Computed values

Within r²SCAN, CuMn2F6 in C2, monoclinic (remark: the magnetic order is undecided) is found to have a μ0M of 0.60 T and a ferromagnetic stabilization energy relative to the lowest competing magnetic order of -0.9 meV per magnetic atom.